According to r2SCAN, an O atom (bonded to 1 Ga and 3 Zn; 2.26 Å from the defect) at an O vacancy (charge +2; the missing O was bonded to 1 In, 1 Ga and 2 Zn; nearest metals Ga at 2.0 Å, Zn at 2.1 Å, Zn at 2.2 Å, In at 2.4 Å and Ga at 3.5 Å) in amorphous InGaZnO4 (remark: not checked against measurements; a learned potential made the glass; without the cell's charged background, about 0.2 eV higher per unit of positive charge; with the core hole its sign may differ) has an O 1s binding energy shift in the initial-state approximation, relative to the O mean in the pristine film of 0.38 eV and an O 1s binding energy shift without final-state effects, relative to the same atom in the absence of the defect of 0.76 eV.